Computed values

Calculations on the H interstitial near the interface between HfO₂/SiO₂ and Si₀.₇₅Ge₀.₂₅(001) strained to Si (1.4 Å into the amorphous SiO2 from interface 4, the lower (001) face of Si0.75Ge0.25 against SiO2, bonded to 1 Si at charge +1, bonded to 1 Si at charge -1) with HSE06 (remark: one site in one model; its rebonding leaves an atom further out short of a bond; this method missed its lab check) yield an E_t − E_v (+1/0), Si₀.₇₅Ge₀.₂₅ of 0.19 eV, an E_CBM(Si₀.₇₅Ge₀.₂₅) − ε(+1/0) of 0.73 eV, a (+1/0) charge transition level above the VBM of amorphous HfO₂ of 3.69 eV, a CTL (+1/0) depth below the a-HfO₂ CBM of 1.86 eV, a (+1/0) charge transition level above the VBM of amorphous SiO₂ of 4.28 eV and a CTL (+1/0) depth below the a-SiO₂ CBM of 3.19 eV.
With RPBE//rev-vdW-DF2, we obtain for CH₂CHCHC(ads) → CHCHCHC(ads) + H(ads) on the Pt(111) surface (remark: not checked against measurements) an energy of reaction with all species adsorbed separately of 0.19 eV.
Calculations on the Al_{Zr}-Hᵢ complex in ordered Hf₀.₅Zr₀.₅O₂ [Pc, #7] (M_tot = 1 μ_B at q = +1, M_tot = 0 μ_B at q = 0) with HSE06 (remark: the same atoms are lower as another defect) yield a total mass-weighted distortion ΔQ (+1/0) of 3.80 amu^½ Å and a largest shift in atomic position between the relaxed +1 and 0 charge states of 0.37 Å.
With rev-vdW-DF2, we obtain for SiH₂Cl adsorbed on Si-terminated MnP-type RhSi(011) (axes b < a < c) precovered with 12.6 Si per nm² (periodic surface cell of 1.58 square nanometres) (remark: the search may have missed a lower arrangement of the layer) a shortest bond from adsorbate Si to surface Si of 2.35 Å, a r(Si–H) within the adsorbate of 1.49 Å and a r(Si–Cl) within the adsorbate of 2.09 Å.